Simulation summary

According to PBEsol on HSE06 geometries, K incorporated on the Zn sublattice in wurtzite ZnO (charge 0, spin 1/2, about Cs symmetry, nucleus: Zn with 4 O at 1.95 to 1.98 Å, 3.32 Å from the atom with the most spin) (remark: another electronic state than HSE06's) has a ⁶⁷Zn quadrupolar coupling constant CQ of -1.82 MHz and a Voronoi atomic spin population ρ of 0.003 electrons.